Computed values

crystal	system	functional	remark	electron-impact ionization rate coefficient (Maxwellian electrons, kT = 2 eV) [m³/s]	electron-impact ionization rate coefficient (Maxwellian electrons, kT = 3 eV) [m³/s]	electron-impact ionization rate coefficient (Maxwellian electrons, kT = 5 eV) [m³/s]	electron-impact ionization rate coefficient (Maxwellian electrons, kT = 10 eV) [m³/s]
gaseous HfI(NMe2)2	name: bis(dimethylamido)iodohafnium	binary-encounter-Bethe (BEB) theory on G0W0 levels//ωB97X-D3(BJ)	not checked against measurements	2.2e-15	1.2e-14	5.6e-14	2.4e-13